DFT results

formula  space group  system  experiment  theory  remark  result
alpha-PbO2-type germanium(IV) oxide  -  -  GeO2 (rutile, P42/mnm): band gap 4.68 eV  r2SCAN+D3(BJ)  -  calculated minimum direct band gap 2.021 eV
R-diniobium pentoxide  -  (1 0 0) slab, 6.5-Å-thick slab  -  MACE-MPA-0+D3(BJ) (machine-learned potential)  -  γ_surf 0.93 J m⁻²
w-boron nitride  -  S on the N site, on 1 of 18 sublattice sites  -  r2SCAN+D4  doubtful  total spin moment m_s of the cell 0.312 Bohr magnetons; maximum site-projected spin moment 0.018 Bohr magnetons
VGeSi  F222, #22  (1 1 0) slab, 6.1-Å-thick slab  -  DFT (PBE)  -  mean nearest-neighbour distance 2.451 Å; height difference between the highest and lowest nuclei in the film 5.886 Å; shortest interatomic distance d_min 2.427 Å
Al9NbTaTi  Fmm2, #42  In on the Al site (next to 8 Al, 2 Ta and 2 Ti), 3.7% In doping  -  DFT (r2SCAN)  -  unit-cell edge length a 5.432 Å; cell parameter along the b axis 8.595 Å; lattice parameter c 16.29 Å; mean distance between the dopant and its 12 nearest neighbours 2.872 Å; ΔV_atom/V_atom 1.145 %
alpha-HAlO2  -  (0 1 0) slab, 7.1-Å-thick slab  HAlO2 (boehmite, Cmcm): mean surface energy 0.5 J/m²  PBE+D3  doubtful: it includes the strain energy of another functional's geometry  γ_surf 1.94 J m⁻²
bismuth oxyselenide  I4/mmm, #139  (1 0 1) slab, 3.7-Å-thick slab  -  HSE06@PBE  -  calculated band-gap energy 2.40 eV
cubic strontium titanium trioxide  -  Y on the Sr site, on 1 of 8 sublattice sites  -  DFT (PBEsol)  -  unit-cell edge length a 3.888 Å; mean distance between the dopant and its 12 nearest neighbours 2.670 Å; ΔV_atom/V_atom -0.592 %
ScAl2N3  P63mc  neutral Sc interstitial, 48-atom cell, from the pure elements  -  DFT (r2SCAN)  -  formation energy 6.09 eV
Al2Ga5PAs6  Cm, #8  Te on the As site (site 5 of 6), on 1 of 18 sublattice sites  -  PBE+D4  -  calculated width of the largest electronic gap close to E_F 0.605 eV; calculated energy gap between occupied and unoccupied states 0.000 eV
Ti2GaAl  Pmmm  -  -  vdW-DF-cx  -  density of states N(E) averaged over approximately E_F ± 0.2 eV 0.817 states/eV per atom
NiCoSi  Pnma, #62  (0 1 0) slab, 5.5-Å-thick slab  -  PET-OMat-S (machine-learned potential)  -  γ_surf 2.27 J m⁻²
β-gallium sesquioxide  -  (1 0 0) slab, 17.9-Å-thick slab  bulk Ga2O3 (β, C2/m): smallest direct gap 4.9 eV (ARPES)  PBE0@PBE  -  calculated minimum direct band gap 4.735 eV
CaNi2As2  I4/mmm  (100) surface, 4.1 Å film  -  PW91  doubtful: it includes the strain energy of another functional's geometry  γ_surf 0.77 J m⁻²
GaSc3O6  R3, #146  -  -  DFT (PBEsol)  -  maximum phonon frequency at Γ (simulation cell) 641.9 cm^-1; mixing energy relative to Sc2O3 and Ga2O3 in the R-3c structure 24.25 meV/atom
tetragonal barium tungsten oxide  -  (0 0 1) slab, 12.9-Å-thick slab  -  MACE-MPA-0 (machine-learned potential)  -  γ_surf 0.41 J m⁻²
dirhodium trioxide  R-3c, #167  (0001) slab, 7.0-Å-thick slab  -  DFT-LDA  -  valence band maximum below the vacuum level 5.03 eV
ReSTe  P6_3mc, #186  sheet, 1 ML  -  PBE+rVV10L  doubtful  vacuum work function 3.88 eV
Cd4STeSe2  Pm, #6  -  -  Stillinger-Weber (force field)  -  transverse sound velocity v_t of the polycrystalline aggregate 2.280 km/s; θ_D from the mean sound velocity 247.4 K
rocksalt aluminium nitride  -  -  AlN (hexagonal): band gap 6.2 eV (300 K, direct)  HSEsol  -  calculated band-gap energy 5.98 eV
NaZnSb  P4/nmm  Ag substituting for Zn, 1 in 8  -  DFT (PBEsol)  -  substitution energy E_sub 0.01 eV
WTaS2Se2  P-6m2, #187  -  -  rev-vdW-DF2  doubtful  density of states N(E) averaged over approximately E_F ± 0.4 eV 0.391 states/eV per atom
silver bismuth sulphide  R-3m, #166  neutral Ag antisite on the Bi site, 28-atom simulation cell  -  DFT (PBE)  -  mean radial shift ⟨Δr⟩ of the defect's first neighbours (negative if inward) -0.047 Å; displacement d_max of the most displaced host atom 0.365 Å
Hf2CN  R-3m, #166  neutral N interstitial, 28-site supercell, all Δμ = 0 relative to the elemental phases  -  DFT (PBEsol)  -  formation energy 2.51 eV